DFT results

* Si (Fd-3m) doped with 1.56 at.% substitutional In (7.7×10²⁰ cm⁻³), neutral dopants in a periodic supercell, undoped r2SCAN lattice parameters, without SOC: r2SCAN (remark: not checked against measurements) Fermi level depth below the valence band maximum (undoped host, rigid-band approximation, same hole concentration) 0.257 eV, Fermi-level DOS of the undoped crystal in the rigid-band approximation (RBA) at the same hole density p 4.7e+21 per eV per cm³
* Si (Fd-3m) doped with 1.85 at.% substitutional Al (9.2×10²⁰ cm⁻³), neutral dopants in a periodic supercell, undoped r2SCAN lattice parameters, without SOC: TASK on r2SCAN geometries (remark: not checked against measurements) penetration of the Fermi level into the valence band 0.312 eV, E$_C$ − E$_F$ 1.232 eV